Pt2Ni3Si4 (space group P3m1)
functional: r2SCAN
DOS near E_F (about ±0.2 eV): 0.451 states/eV per atom

Mn2NiO8 (space group P-3), 120° spiral spin structure
functional: HSE06
remark: doubtful: the k-mesh, or the interpolation on it, may be too coarse
magnetic energy difference E − E(FM start): 7.458 meV per Ni atom

Cd4Mg3S2Se5 (space group R3m)
functional: PET-OMat-S (machine-learned potential)
elastic stiffness coefficient c44: 32.75 GPa
VRH Poisson's ratio: 0.276
longitudinal wave speed c_L in a polycrystal: 4.499 km s⁻¹
S-wave velocity of the polycrystalline material: 2.503 km s⁻¹
Θ_D (elastic): 297.6 K

Hf6C2B (space group P-31c)
functional: MS0
DOS near E_F (about ±0.4 eV): 0.700 states/eV per atom

MoPO4 (space group Cmcm), at a pressure of 15 GPa
functional: PBEsol+SOC
remark: not the ground state
net magnetization: 0.5 Bohr magnetons per atom

Ti2AuAg (space group Pmma)
functional: PET-OMAD-S (machine-learned potential)
bulk modulus K: 138 GPa

InGa7Te3Se5 (space group P3m1), -1.5% isotropic strain within the (0001) plane
functional: HSE06+D3
strain perpendicular to the (0001) plane: 0.873 %

ordered Hf1.5Zr0.5C (space group Pm), -2% uniaxial deformation along [010]
functional: PBEsol
volume: 16 Å³/atom

MnGe (space group Pm-3m), at the lattice parameters of MnSi
functional: PBEsol+DMFT
maximum long-time d-shell magnetic moment in the paramagnetic phase: 0.469 μ_B
largest instantaneous d-electron local moment: 1.892 μ_B
quasiparticle mass enhancement: 1.513

BeMgO2 (space group I-42d)
functional: PBEsol
electron effective mass m*: 0.40 m₀

Au4Pd4Ge (space group I4/mmm)
functional: HSE06
calculated band gap: 0.0 eV

NiPtPdCu (space group F-43m)
functional: HSE06
volume: 13 Å³/atom

CaYZn2Ga2 (space group P-3m1)
functional: r2SCAN
DOS near E_F (about ±0.2 eV): 0.379 states/eV per atom

Pb4HgS3Se2 (space group I4/mmm)
functional: PBEsol
modulus of rigidity (Hill average): 24.88 GPa
aggregate Young's modulus Y (VRH): 64.21 GPa
elastic stiffness coefficient c11: 79.55 GPa
elastic stiffness coefficient c12: 47.07 GPa
elastic stiffness coefficient c13: 19.99 GPa
elastic stiffness coefficient c33: 128.3 GPa

SrCo3 (space group R-3m)
functional: r2SCAN
ΔE_f: 0.1 eV/atom

PtPdSi4 (space group R-3m)
functional: LDA
ΔE_f: -0.4 eV/atom